Simulation summary

Formula  Space group  System  Theory  Result
Al4GaAs4Sb  Imm2  -  PET-MAD-S 1.6+D3(BJ) (machine-learned potential)  bulk elastic modulus 65 GPa
CdAg2GeS3Se  Cm  -  DFT-HSE06  atomic volume 24.0 Å^3/atom
Li2RaSiSe4  I-42m  -  DFT-r2SCAN  hole effective mass m_h* harmonically averaged over directions 0.834 m₀
CuAg2SbTe4  I-42m  under uniaxial strain of -1% in the [100] direction  DFT-PBEsol  softest optical mode frequency at q = 0 (negative if unstable) 37.14 cm⁻¹
AuK5O2Te  P4/mmm  -  DFT-r2SCAN  hole effective mass m_h* harmonically averaged over directions 2.056 m₀
ordered Mg0.25Cd0.75Se  C2/m  -  optB88-vdW  N(E) within ~0.2 eV of E_F 0.167 states/eV per atom
In2Al2NAsSb2  Fmm2  -  DFT (LDA)  atomic volume 23.6 Å^3/atom
RhNiMg4  Cmmm  -3% biaxial strain parallel to (010)  DFT-r2SCAN  N(E) within ~0.2 eV of E_F 0.352 states/eV per atom; strain energy E_s 12.88 meV per atom; direction-averaged in-plane stress σ_ip (positive for tension) -4.363 GPa